Relaxed structures from a DFT study of these cases:
- a Si dangling bond (backed by three C) with added Cl near the interface of SiO2 on the polar faces of 4H-SiC (model 2)
- a Si dangling bond (backed by three C) near the interface of SiO2 on the polar faces of 4H-SiC (model 2)

They can include metastable forms and reference structures, such as a clean host or a free molecule. Learned potentials proposed many of the starting structures, and made any amorphous part.

A periodic cell (C91ClH7O62Si119), relaxed in r2SCAN:
280
Lattice="11.0972 0 0 -0.4268 11.089 0 -0.5752 0.4311 25.8088" pbc="T T T"
C 1.579 0.623 0.676
C 9.673 1.322 0.655
C 3.68 2.87 0.693
C 8.812 4.261 0.726
C 5.813 5.072 0.691
C 2.785 5.8 0.718
C 4.957 7.999 0.748
C 7.063 10.18 0.679
C 4.113 10.986 0.682
C 6.679 2.067 0.762
C 0.696 3.565 0.802
C -0.191 6.508 0.775
C 7.951 7.259 0.762
C 1.953 8.74 0.768
C 10.093 9.48 0.772
Si 6.245 0.358 1.349
Si 3.259 1.139 1.332
Si 0.276 1.828 1.338
Si 8.388 2.546 1.34
Si 5.394 3.316 1.31
Si 7.542 5.529 1.331
Si 4.505 6.292 1.335
Si 3.675 9.232 1.301
Si 0.702 9.993 1.336
Si 8.801 10.702 1.292
Si 2.398 4.075 1.375
Si 10.501 4.782 1.399
Si 1.521 7.027 1.376
Si 9.648 7.761 1.368
Si 6.656 8.465 1.363
C 6.243 0.36 3.236
C 3.261 1.12 3.227
C 0.269 1.838 3.234
C 8.386 2.571 3.233
C 5.395 3.335 3.213
C 7.525 5.533 3.231
C 4.526 6.281 3.231
C 6.667 8.492 3.25
C 3.682 9.256 3.212
C 0.695 9.995 3.233
C 8.786 10.714 3.204
C 2.403 4.069 3.257
C 10.508 4.798 3.274
C 1.543 7.026 3.259
C 9.656 7.761 3.256
Si 1.552 0.619 3.866
Si 9.658 1.343 3.855
Si 6.671 2.094 3.85
Si 3.691 2.842 3.866
Si 0.695 3.565 3.88
Si 8.799 4.298 3.871
Si 5.814 5.053 3.855
Si 2.826 5.794 3.876
Si -0.161 6.532 3.882
Si 7.95 7.262 3.867
Si 4.954 8.012 3.853
Si 1.974 8.762 3.857
Si 10.083 9.493 3.851
Si 7.093 10.22 3.858
Si 4.107 10.97 3.857
C 9.665 1.357 5.743
C 6.668 2.105 5.739
C 5.814 5.052 5.745
C 7.954 7.264 5.749
C 4.954 8.011 5.739
C 1.975 8.761 5.746
C 10.09 9.498 5.74
C 7.099 10.234 5.741
C 4.107 10.976 5.745
C 1.554 0.626 5.757
C 3.688 2.841 5.758
C 0.699 3.574 5.767
C 8.803 4.306 5.755
C 2.828 5.792 5.758
C -0.151 6.533 5.762
Si 10.941 0.13 6.386
Si 7.954 0.88 6.363
Si 4.968 1.61 6.388
Si 1.982 2.347 6.398
Si 10.088 3.081 6.392
Si 7.095 3.827 6.389
Si 4.111 4.568 6.395
Si 1.127 5.303 6.4
Si 9.242 6.03 6.378
Si 6.24 6.776 6.368
Si 3.244 7.519 6.374
Si 0.27 8.264 6.383
Si 8.385 8.999 6.362
Si 5.385 9.739 6.362
Si 2.403 10.482 6.388
C 7.957 0.898 8.244
C 8.389 9.004 8.243
C 5.387 9.739 8.247
C 4.972 1.616 8.289
C 1.984 2.352 8.297
C 10.094 3.089 8.291
C 7.098 3.836 8.291
C 4.11 4.574 8.296
C 1.132 5.307 8.3
C 9.259 6.026 8.26
C 6.244 6.778 8.254
C 3.234 7.518 8.257
C 0.272 8.267 8.28
C 2.404 10.486 8.287
C -0.584 11.224 8.286
Si 7.978 7.258 8.832
Si 4.938 8.002 8.845
Si 7.107 10.26 8.823
Si 1.548 0.629 8.92
Si 9.657 1.369 8.909
Si 6.682 2.113 8.917
Si 3.692 2.849 8.925
Si 0.705 3.585 8.925
Si 8.811 4.317 8.919
Si 5.815 5.067 8.922
Si 2.833 5.806 8.937
Si -0.144 6.543 8.919
Si 1.978 8.759 8.91
Si 10.088 9.495 8.901
Si 4.12 10.972 8.899
C 7.989 7.254 10.678
C 4.93 7.992 10.7
C 7.114 10.27 10.667
C 1.544 0.638 10.819
C 9.651 1.369 10.804
C 6.69 2.114 10.821
C 3.697 2.855 10.818
C 0.706 3.596 10.816
C 8.811 4.325 10.819
C 5.815 5.067 10.828
C -0.137 6.556 10.819
C 1.99 8.77 10.804
C 10.092 9.494 10.797
C 4.13 10.973 10.79
C 2.835 5.815 10.853
Si 6.677 8.508 11.114
Si 6.282 0.369 11.403
Si 3.274 1.123 11.414
Si 0.243 1.884 11.443
Si 10.521 4.832 11.441
Si 7.528 5.584 11.415
Si 9.647 7.765 11.418
Si 3.716 9.236 11.415
Si 0.707 9.987 11.438
Si 8.791 10.718 11.398
Si 8.394 2.601 11.485
Si 5.407 3.334 11.473
Si 2.415 4.083 11.478
Si 4.547 6.306 11.484
Si 1.568 7.07 11.491
C 6.674 8.498 12.839
C 6.315 0.344 13.31
C 3.283 1.112 13.301
C 0.215 1.899 13.349
C 10.522 4.858 13.321
C 7.518 5.619 13.308
C 9.619 7.77 13.347
C 3.771 9.237 13.321
C 8.77 10.681 13.292
C 8.408 2.611 13.44
C 5.419 3.312 13.392
C 2.424 4.086 13.388
C 1.575 7.122 13.418
C 0.714 10 13.355
C 4.568 6.313 13.489
Si 1.538 0.677 13.812
Si 7.79 7.449 13.849
Si 7.053 9.996 13.833
Si 4.184 10.971 13.847
Si 8.815 4.413 13.941
Si 5.217 8.086 13.886
Si 10.07 9.479 13.886
Si 9.626 1.27 14.028
Si 6.707 2.052 14.009
Si 3.701 2.82 13.981
Si 0.682 3.639 13.991
Si 5.871 5.048 13.989
Si -0.163 6.584 13.963
Si 2.813 5.836 14.059
Si 2.08 8.875 14.06
C 6.695 8.52 15.159
O 9.922 9.421 15.514
O 4.327 10.928 15.47
O 6.743 1.915 15.642
O 3.723 2.671 15.602
O 0.666 3.928 15.629
O 8.745 4.661 15.568
O 6.113 4.99 15.624
O -0.038 6.475 15.601
O 9.582 0.866 15.663
O 2.509 5.78 15.7
O 2.308 9.295 15.692
Cl 1.342 0.952 15.805
H 6.711 8.534 16.244
Si 1.003 5.405 16.27
Si 7.463 4.864 16.537
Si 9.491 10.579 16.533
Si 3.33 10.281 16.561
Si 3.701 2.119 17.12
Si 6.678 2.219 17.232
O 3.355 0.53 17.427
O 7.416 3.609 17.526
O 7.58 6.116 17.527
O 8.207 10.184 17.464
O 4.2 9.405 17.587
O -0.409 10.608 17.625
O 5.164 2.354 17.732
O 0.819 5.504 17.868
O 2.715 3.095 17.96
O 7.39 1.176 18.197
O 5.735 7.564 18.565
O 0.729 1.731 18.763
Si 7.845 11.079 18.778
Si 6.929 6.565 18.932
Si 4.482 8.508 18.876
Si 0.077 0.317 19.014
O 3.187 7.587 19.104
Si 1.869 2.719 19.283
O 9.637 0.49 19.498
Si 0.519 5.369 19.459
O 8.078 7.426 19.645
O 1.002 3.912 19.92
O 6.41 5.361 19.917
O 10.09 5.747 19.877
O 7.015 10.349 19.94
O -0.511 8.332 19.963
O 0.601 10.664 20.093
O 3.82 5.265 20.243
Si 9.495 7.19 20.343
O 4.724 9.303 20.272
O 5.247 0.765 20.352
O 2.87 2.08 20.373
O 1.401 6.347 20.392
Si 2.97 6.629 20.377
Si 5.643 10.536 20.769
Si 5.23 4.797 20.887
Si 0.158 9.412 20.981
Si 4.29 1.828 21.092
O 5.165 3.196 21.084
O 3.464 7.357 21.73
O 9.178 7.407 21.925
O 1.366 8.831 21.857
O 10.089 9.874 22.01
O 5.366 5.402 22.394
O 5.981 10.625 22.358
O 3.926 1.197 22.544
Si 2.688 8.401 22.668
Si 9.304 8.743 22.841
O 3.526 9.714 23.086
O 7.943 9.361 23.408
Si 6.966 10.632 23.64
Si 3.071 11.171 23.623
O 8.135 0.978 23.771
Si 5.491 4.696 23.836
O 1.458 11.043 23.876
O 4.568 3.363 24.034
O 7.006 4.188 23.962
O -0.435 1.138 24.087
O 1.88 2.487 24.127
O 2.686 4.93 24.059
O 2.443 7.632 24.064
O 10.194 8.309 24.121
O 9.347 3.365 24.2
O 0.439 6.032 24.231
O 8.951 6.005 24.219
Si 1.077 1.153 24.627
Si 9.27 1.793 24.596
Si 3.06 3.461 24.654
Si 8.378 4.574 24.694
Si 1.983 6.222 24.694
Si 10.244 6.826 24.76
O 4.133 0.551 25.044
O 5.208 5.77 25.041
O 6.215 10.383 25.054
H 6.1 2.441 25.478
H 0.118 4.018 25.516
H 7.355 7.72 25.474
H 4.419 8.42 25.462
H 1.341 9.158 25.484
H 9.546 9.87 25.49

A periodic cell (C91ClH7O62Si119, charge +1, net moment 1 μB), relaxed in r2SCAN:
280
Lattice="11.0972 0 0 -0.4268 11.089 0 -0.5752 0.4311 25.8088" pbc="T T T"
C 1.579 0.621 0.671
C 9.673 1.323 0.65
C 3.679 2.867 0.688
C 8.811 4.261 0.721
C 5.812 5.071 0.681
C 2.782 5.798 0.713
C 4.953 7.995 0.741
C 7.059 10.175 0.662
C 4.115 10.979 0.665
C 6.68 2.066 0.756
C 0.695 3.564 0.797
C -0.195 6.507 0.769
C 7.948 7.259 0.756
C 1.947 8.737 0.762
C 10.088 9.48 0.766
Si 6.241 0.364 1.347
Si 3.255 1.142 1.326
Si 0.275 1.83 1.334
Si 8.388 2.549 1.335
Si 5.39 3.317 1.305
Si 7.539 5.528 1.326
Si 4.498 6.289 1.329
Si 3.667 9.228 1.296
Si 0.697 9.994 1.331
Si 8.799 10.708 1.287
Si 2.394 4.075 1.37
Si 10.498 4.783 1.394
Si 1.516 7.024 1.371
Si 9.645 7.76 1.363
Si 6.649 8.462 1.359
C 6.242 0.358 3.229
C 3.262 1.117 3.22
C 0.269 1.835 3.229
C 8.386 2.57 3.229
C 5.394 3.333 3.208
C 7.524 5.531 3.226
C 4.524 6.277 3.225
C 6.665 8.49 3.244
C 3.679 9.252 3.206
C 0.694 9.992 3.227
C 8.784 10.712 3.198
C 2.402 4.065 3.253
C 10.508 4.795 3.27
C 1.542 7.023 3.255
C 9.654 7.758 3.251
Si 6.673 2.093 3.849
Si 4.953 8.007 3.849
Si 10.082 9.489 3.848
Si 1.552 0.615 3.863
Si 9.659 1.34 3.853
Si 3.692 2.839 3.863
Si 0.695 3.562 3.877
Si 8.8 4.296 3.868
Si 5.815 5.05 3.852
Si 2.825 5.789 3.873
Si -0.162 6.528 3.879
Si 7.95 7.258 3.864
Si 1.972 8.757 3.854
Si 7.095 10.215 3.856
Si 4.107 10.964 3.854
C 9.664 1.355 5.739
C 6.666 2.103 5.736
C 5.812 5.05 5.741
C 7.952 7.263 5.745
C 4.952 8.008 5.735
C 1.973 8.759 5.742
C 10.088 9.497 5.735
C 7.098 10.232 5.736
C 4.105 10.974 5.741
C 1.553 0.624 5.752
C 3.687 2.838 5.754
C 0.698 3.572 5.764
C 8.801 4.305 5.752
C 2.827 5.789 5.754
C -0.153 6.532 5.759
Si 10.941 0.127 6.384
Si 7.954 0.877 6.362
Si 4.968 1.607 6.387
Si 1.982 2.344 6.397
Si 10.087 3.078 6.391
Si 7.094 3.824 6.389
Si 4.11 4.565 6.394
Si 1.126 5.299 6.4
Si 9.242 6.027 6.377
Si 6.239 6.773 6.366
Si 3.242 7.515 6.373
Si 0.269 8.261 6.382
Si 8.385 8.996 6.36
Si 5.385 9.735 6.361
Si 2.403 10.478 6.388
C 7.955 0.897 8.242
C 8.387 9.002 8.24
C 5.385 9.738 8.244
C 4.97 1.614 8.287
C 1.982 2.35 8.294
C 10.092 3.087 8.288
C 7.096 3.834 8.289
C 4.108 4.572 8.294
C 1.13 5.305 8.298
C 9.257 6.024 8.258
C 6.242 6.776 8.251
C 3.231 7.516 8.254
C 0.271 8.266 8.277
C 2.402 10.485 8.284
C -0.585 11.223 8.282
Si 7.975 7.258 8.833
Si 4.934 8 8.846
Si 7.104 10.26 8.823
Si 1.546 0.628 8.921
Si 9.654 1.369 8.909
Si 6.679 2.112 8.918
Si 3.689 2.849 8.925
Si 0.702 3.584 8.925
Si 8.808 4.316 8.921
Si 5.812 5.066 8.924
Si 2.83 5.805 8.939
Si -0.147 6.542 8.92
Si 1.975 8.759 8.911
Si 10.085 9.494 8.902
Si 4.117 10.972 8.9
C 7.989 7.251 10.677
C 4.928 7.989 10.698
C 7.113 10.268 10.665
C 1.542 0.636 10.817
C 9.65 1.366 10.802
C 6.689 2.111 10.819
C 3.696 2.853 10.816
C 0.705 3.594 10.815
C 8.809 4.322 10.817
C 5.814 5.065 10.826
C -0.138 6.554 10.818
C 1.989 8.768 10.803
C 10.091 9.492 10.795
C 4.129 10.971 10.788
C 2.834 5.813 10.852
Si 6.673 8.508 11.115
Si 6.28 0.368 11.406
Si 3.271 1.121 11.417
Si 0.241 1.884 11.446
Si 10.518 4.832 11.444
Si 7.525 5.583 11.418
Si 9.644 7.764 11.421
Si 3.713 9.236 11.418
Si 0.704 9.986 11.441
Si 8.788 10.717 11.401
Si 8.391 2.6 11.489
Si 5.405 3.333 11.476
Si 2.412 4.083 11.481
Si 4.544 6.305 11.489
Si 1.566 7.07 11.494
C 6.673 8.495 12.839
C 6.315 0.342 13.309
C 3.282 1.109 13.301
C 0.213 1.898 13.348
C 10.52 4.856 13.32
C 7.516 5.617 13.307
C 9.618 7.768 13.346
C 3.771 9.234 13.32
C 8.768 10.678 13.29
C 8.406 2.609 13.439
C 5.418 3.309 13.391
C 2.422 4.084 13.387
C 1.575 7.121 13.418
C 0.712 9.998 13.354
C 4.566 6.31 13.489
Si 1.538 0.674 13.818
Si 7.053 9.991 13.838
Si 8.815 4.41 13.946
Si 7.79 7.445 13.854
Si 5.217 8.082 13.891
Si 10.07 9.476 13.89
Si 4.184 10.967 13.851
Si 9.626 1.266 14.033
Si 6.707 2.048 14.015
Si 3.701 2.816 13.985
Si 0.682 3.636 13.996
Si 5.872 5.043 13.994
Si -0.162 6.581 13.967
Si 2.812 5.832 14.064
Si 2.08 8.873 14.065
C 6.695 8.517 15.161
O 9.918 9.417 15.514
O 4.329 10.923 15.471
O 6.743 1.913 15.644
O 3.723 2.67 15.604
O 0.664 3.927 15.63
O 8.744 4.662 15.568
O 6.114 4.986 15.625
O -0.039 6.473 15.602
O 9.581 0.86 15.663
O 2.507 5.778 15.701
O 2.307 9.297 15.69
Cl 1.339 0.953 15.806
H 6.712 8.53 16.246
Si 1.002 5.403 16.278
Si 7.463 4.863 16.542
Si 9.489 10.573 16.538
Si 3.33 10.281 16.566
Si 3.701 2.122 17.126
Si 6.68 2.216 17.237
O 3.353 0.532 17.424
O 7.42 3.606 17.527
O 7.577 6.119 17.525
O 8.204 10.179 17.465
O 4.198 9.402 17.589
O -0.408 10.604 17.623
O 5.165 2.356 17.733
O 0.816 5.502 17.873
O 2.714 3.098 17.961
O 7.39 1.171 18.198
O 5.731 7.562 18.566
O 0.731 1.729 18.755
Si 7.846 11.075 18.781
Si 6.927 6.566 18.933
Si 4.478 8.505 18.879
Si -0.348 11.405 19.013
O 3.182 7.586 19.105
Si 1.865 2.718 19.283
O 9.639 0.484 19.497
Si 0.514 5.365 19.465
O 8.076 7.429 19.644
O 0.995 3.907 19.922
O 6.412 5.358 19.915
O 10.086 5.747 19.881
O 7.014 10.346 19.943
O -0.512 8.332 19.964
O 0.605 10.664 20.091
O 3.82 5.262 20.238
O 5.244 0.764 20.349
Si 9.492 7.191 20.343
O 4.72 9.301 20.274
O 2.867 2.08 20.373
O 1.399 6.341 20.396
Si 2.967 6.623 20.375
Si 5.639 10.534 20.765
Si 5.23 4.795 20.881
Si 0.159 9.413 20.978
Si 4.289 1.828 21.087
O 5.165 3.194 21.086
O 3.463 7.349 21.73
O 9.174 7.412 21.926
O 1.367 8.833 21.857
O 10.092 9.879 22.01
O 5.366 5.401 22.39
O 5.977 10.625 22.357
O 3.928 1.196 22.544
Si 2.688 8.397 22.662
Si 9.305 8.748 22.838
O 3.53 9.707 23.087
O 7.949 9.37 23.418
Si 6.965 10.636 23.63
Si 3.074 11.165 23.613
O 8.126 0.985 23.774
Si 5.491 4.692 23.827
O 1.464 11.039 23.882
O 4.569 3.359 24.036
O 7.005 4.18 23.963
O -0.437 1.133 24.084
O 1.879 2.485 24.125
O 2.687 4.93 24.055
O 2.439 7.633 24.063
O 10.193 8.311 24.121
O 9.352 3.367 24.199
O 0.435 6.026 24.229
O 8.945 6.008 24.216
Si 1.076 1.15 24.617
Si 9.27 1.796 24.587
Si 3.058 3.461 24.644
Si 8.378 4.574 24.685
Si 1.979 6.221 24.684
Si 10.241 6.827 24.75
O 4.142 0.542 25.042
O 5.212 5.766 25.038
O 6.211 10.384 25.052
H 6.1 2.44 25.472
H 0.116 4.017 25.511
H 7.353 7.719 25.469
H 4.415 8.416 25.455
H 1.337 9.154 25.477
H 9.542 9.867 25.484

A periodic cell (C91ClH7O62Si119, charge +2), relaxed in r2SCAN:
280
Lattice="11.0972 0 0 -0.4268 11.089 0 -0.5752 0.4311 25.8088" pbc="T T T"
C 9.674 1.326 0.647
C 7.057 10.172 0.647
C 1.58 0.621 0.667
C 3.678 2.868 0.684
C 8.811 4.264 0.718
C 5.813 5.071 0.672
C 2.78 5.797 0.709
C 4.95 7.994 0.735
C 4.119 10.974 0.651
C 6.682 2.067 0.751
C 0.694 3.565 0.794
C -0.197 6.508 0.766
C 7.947 7.262 0.752
C 1.943 8.736 0.757
C 10.085 9.481 0.762
Si 6.238 0.372 1.347
Si 3.252 1.147 1.323
Si 0.274 1.833 1.332
Si 8.389 2.554 1.333
Si 5.387 3.319 1.301
Si 7.538 5.531 1.323
Si 4.492 6.289 1.324
Si 3.662 9.227 1.291
Si 0.695 9.997 1.327
Si 8.799 10.715 1.282
Si 2.392 4.076 1.367
Si 10.496 4.786 1.39
Si 1.512 7.023 1.368
Si 9.643 7.762 1.359
Si 6.644 8.462 1.356
C 6.242 0.359 3.225
C 3.263 1.116 3.215
C 0.269 1.835 3.227
C 8.386 2.571 3.227
C 5.395 3.333 3.204
C 7.524 5.531 3.224
C 4.524 6.276 3.221
C 9.653 7.759 3.248
C 6.664 8.491 3.24
C 3.678 9.252 3.201
C 0.693 9.992 3.224
C 8.784 10.714 3.193
C 2.402 4.064 3.25
C 10.508 4.795 3.268
C 1.541 7.022 3.252
Si 6.675 2.093 3.848
Si 4.953 8.005 3.847
Si 10.082 9.488 3.845
Si 1.553 0.613 3.861
Si 9.66 1.34 3.851
Si 3.693 2.839 3.861
Si 0.696 3.562 3.876
Si 8.801 4.296 3.867
Si 5.816 5.049 3.851
Si 2.825 5.787 3.871
Si -0.162 6.527 3.878
Si 7.951 7.257 3.861
Si 1.972 8.755 3.852
Si 7.096 10.213 3.854
Si 4.108 10.962 3.853
C 1.553 0.624 5.75
C 9.664 1.356 5.737
C 6.666 2.104 5.735
C 5.812 5.05 5.739
C 7.951 7.263 5.743
C 4.951 8.008 5.732
C 1.973 8.759 5.74
C 10.088 9.498 5.733
C 7.097 10.233 5.733
C 4.105 10.974 5.739
C 3.687 2.838 5.752
C 0.697 3.572 5.763
C 8.8 4.305 5.751
C 2.826 5.79 5.752
C -0.154 6.532 5.758
Si 10.942 0.127 6.383
Si 7.955 0.877 6.361
Si 4.968 1.607 6.387
Si 1.982 2.344 6.396
Si 10.088 3.078 6.391
Si 7.095 3.824 6.389
Si 4.11 4.564 6.393
Si 1.126 5.299 6.399
Si 9.241 6.027 6.377
Si 6.239 6.772 6.366
Si 3.242 7.514 6.372
Si 0.269 8.261 6.381
Si 8.385 8.996 6.359
Si 5.385 9.734 6.36
Si 2.403 10.478 6.387
C 7.955 0.898 8.241
C 8.387 9.003 8.238
C 5.384 9.738 8.243
C 4.97 1.615 8.286
C 1.982 2.351 8.293
C 10.091 3.088 8.288
C 7.095 3.835 8.289
C 4.107 4.573 8.293
C 1.129 5.306 8.297
C 9.256 6.025 8.258
C 6.241 6.777 8.25
C 3.23 7.517 8.253
C 0.27 8.267 8.277
C 2.402 10.486 8.283
C -0.586 11.223 8.281
Si 7.972 7.261 8.833
Si 4.932 8.001 8.846
Si 7.103 10.261 8.823
Si 1.544 0.63 8.921
Si 9.653 1.37 8.91
Si 6.677 2.113 8.92
Si 3.688 2.85 8.927
Si 0.701 3.586 8.926
Si 8.807 4.317 8.922
Si 5.811 5.067 8.925
Si 2.828 5.807 8.94
Si -0.148 6.544 8.921
Si 1.973 8.761 8.912
Si 10.083 9.496 8.902
Si 4.116 10.973 8.901
C 7.99 7.25 10.678
C 4.927 7.988 10.698
C 7.113 10.268 10.665
C 1.542 0.636 10.816
C 9.65 1.366 10.802
C 6.689 2.111 10.82
C 3.696 2.853 10.816
C 0.705 3.594 10.815
C 8.809 4.322 10.818
C 5.813 5.064 10.827
C -0.137 6.554 10.818
C 1.99 8.768 10.803
C 10.091 9.491 10.795
C 4.129 10.97 10.788
C 2.834 5.812 10.852
Si 6.67 8.51 11.117
Si 6.278 0.369 11.41
Si 3.27 1.122 11.421
Si 10.517 4.833 11.447
Si 7.523 5.584 11.422
Si 9.642 7.766 11.426
Si 3.712 9.237 11.421
Si 0.703 9.988 11.444
Si 8.786 10.718 11.404
Si 0.239 1.885 11.45
Si 8.389 2.601 11.493
Si 5.403 3.334 11.48
Si 2.411 4.084 11.485
Si 4.543 6.306 11.494
Si 1.565 7.072 11.499
C 6.674 8.493 12.841
C 6.317 0.34 13.31
C 3.283 1.107 13.303
C 10.52 4.856 13.321
C 7.516 5.617 13.308
C 9.618 7.767 13.346
C 3.772 9.232 13.321
C 8.768 10.677 13.291
C 0.211 1.898 13.35
C 8.407 2.608 13.44
C 5.419 3.308 13.392
C 2.423 4.083 13.389
C 1.575 7.121 13.42
C 0.712 9.997 13.355
C 4.566 6.309 13.491
Si 1.54 0.672 13.827
Si 7.057 9.987 13.845
Si 7.793 7.443 13.862
Si 5.22 8.078 13.898
Si 10.073 9.474 13.896
Si 4.188 10.964 13.858
Si 9.628 1.262 14.041
Si 6.71 2.045 14.023
Si 3.703 2.813 13.993
Si 0.684 3.634 14.004
Si 8.818 4.408 13.952
Si 5.875 5.039 14.002
Si -0.16 6.579 13.975
Si 2.813 5.829 14.072
Si 2.083 8.872 14.073
C 6.698 8.514 15.165
O 9.916 9.414 15.516
O 4.333 10.918 15.475
O 6.744 1.91 15.648
O 3.724 2.671 15.608
O 0.663 3.928 15.633
O 8.747 4.665 15.57
O 6.119 4.982 15.629
O -0.037 6.472 15.606
O 9.581 0.855 15.665
O 2.506 5.776 15.705
O 2.307 9.302 15.691
Cl 1.338 0.959 15.808
H 6.716 8.526 16.25
Si 1.001 5.402 16.288
Si 9.489 10.568 16.546
Si 7.468 4.862 16.55
Si 3.332 10.283 16.574
Si 3.703 2.129 17.134
Si 6.683 2.215 17.245
O 3.355 0.537 17.422
O 7.431 3.601 17.529
O 7.581 6.12 17.527
O 8.204 10.174 17.468
O 4.194 9.401 17.594
O -0.404 10.604 17.623
O 5.169 2.364 17.736
O 0.813 5.501 17.879
O 2.714 3.104 17.964
O 7.387 1.163 18.2
O 5.731 7.561 18.56
O 0.734 1.728 18.75
Si 7.847 11.071 18.786
Si 6.927 6.568 18.935
Si 4.477 8.499 18.882
Si 0.082 0.317 19.013
O 3.182 7.579 19.107
Si 1.863 2.72 19.286
O 9.642 0.483 19.497
Si 0.509 5.364 19.473
O 8.074 7.432 19.647
O 0.989 3.905 19.927
O 6.411 5.357 19.91
O 10.082 5.748 19.887
O 7.017 10.342 19.948
O -0.513 8.333 19.966
O 0.609 10.665 20.09
O 3.817 5.254 20.24
O 5.241 0.758 20.346
Si 9.49 7.194 20.345
O 4.72 9.295 20.277
O 2.867 2.08 20.374
O 1.397 6.339 20.402
Si 2.966 6.617 20.377
Si 5.638 10.531 20.762
Si 5.231 4.791 20.876
Si 0.162 9.414 20.976
Si 4.29 1.827 21.083
O 5.169 3.19 21.086
O 3.463 7.342 21.733
O 9.172 7.419 21.929
O 1.37 8.837 21.857
O 10.097 9.885 22.011
O 5.37 5.398 22.386
O 5.974 10.627 22.357
O 3.93 1.196 22.544
Si 2.689 8.394 22.657
Si 9.308 8.756 22.837
O 3.536 9.702 23.088
O 7.955 9.381 23.427
Si 6.967 10.643 23.622
Si 3.078 11.16 23.604
O 8.12 0.994 23.776
Si 5.494 4.689 23.82
O 1.47 11.037 23.887
O 4.571 3.358 24.038
O 7.005 4.173 23.965
O -0.438 1.13 24.082
O 1.879 2.485 24.123
O 2.689 4.932 24.053
O 2.436 7.637 24.064
O 10.195 8.316 24.123
O 9.36 3.372 24.198
O 0.432 6.022 24.228
O 8.94 6.013 24.215
Si 1.077 1.15 24.61
Si 9.271 1.8 24.579
Si 3.058 3.462 24.636
Si 8.379 4.576 24.677
Si 1.976 6.223 24.676
Si 10.239 6.829 24.742
O 4.15 0.534 25.04
O 5.218 5.764 25.035
O 6.209 10.389 25.05
H 4.413 8.413 25.449
H 6.102 2.443 25.467
H 0.115 4.019 25.508
H 7.351 7.721 25.464
H 1.333 9.152 25.472
H 9.539 9.867 25.479
